MnCu$_{2}$Ga (P4/mmm), tin-on-gallium substitution (Sn$_{Ga}$), 1/8 substitution; r2SCAN+rVV10; substitution energy E$_{sub}$: 0.61 eV
zircon (ZrSiO$_{4}$), bismuth-on-silicon substitution (Bi$_{Si}$), 1/8 substitution; LDA (remark: doubtful: it includes the strain energy of another functional's geometry); substitution energy E$_{sub}$: 9.32 eV